Simulation summary

crystal	symmetry	case	method	remark	formation energy [eV/atom]
Cd₅S₂Se₃	C2	-	r2SCAN+rVV10	-	-0.77
La₂AsSe	P4/mmm	-	OFR2	doubtful: it includes the strain energy of another functional's geometry	-1.99
Nb₂PtSe₆	C2/m	-	r2SCAN+D3(BJ)	-	-0.81
Ta₂S	P4/nmm	-	LDA	doubtful: it includes the strain energy of another functional's geometry	-0.71
NiCeB₄	I4/mmm	-	TM	doubtful: it includes the strain energy of another functional's geometry	-0.62
CdMg₃Na₂Cs₂Sb₄	Cm	-	SevenNet-0 (machine-learned potential)	-	-0.48
Cu₄RuTa	F4̄3m	-	r2SCAN	-	-0.03
Sn₂AuAgSc₂S₈	Imm2	-	PBEsol	-	-0.89
Nb₂HfSe₆	C2/m	nanosheet, 1 monolayer	SG4	doubtful: it includes the strain energy of another functional's geometry	-0.97
RuNi₅Co₂Ge₂Si₆	P1	-	HSE06	doubtful: it includes the strain energy of another functional's geometry	-0.39
InTl₂Hg₃Y₃Mg₃	Imm2	-	r2SCAN	-	-0.43
Sr2Ca4La	P3m1	-	HSE06	doubtful: it includes the strain energy of another functional's geometry	0.06
Zn8Se3Te5	Cm	-	r2SCAN+D4	doubtful: it includes the strain energy of another functional's geometry	-0.63
Tl₄SrBaS₄	P2/m	-	rVV10	-	-1.19
MoVB₂	Pmc2₁	-	optB88-vdW	doubtful: it includes the strain energy of another functional's geometry	-0.64
MoTaTi₂C₃	P1̄	-	r2SCAN+SOC	doubtful: it includes the strain energy of another functional's geometry	-0.74
Sc5AgS8	F-43m	-	N12	-	-1.56
GaV₄Ge	P4/mmm	-	PBEsol	-	-0.30
AlIr₂HfSr	I4̄m2	-	optB88-vdW	doubtful: it includes the strain energy of another functional's geometry	-0.86
Co₄Nb₂TiGe₄	Imm2	-	r2SCAN	-	-0.37
CaBa₃Te₂Se₂	Cmmm	-	HSE06	-	-2.05
Sn₆Co₄Y	I4̄2m	-	HSE06	doubtful: it includes the strain energy of another functional's geometry	-0.05
Si₂S₃Se	Cm	-	PBEsol+D3(BJ)	doubtful: it relaxed to a cell whose proportions differ from the given one's by over 8%	-0.66
Al₂Ga₃P₂As₃	C2	-	PBEsol	-	-0.41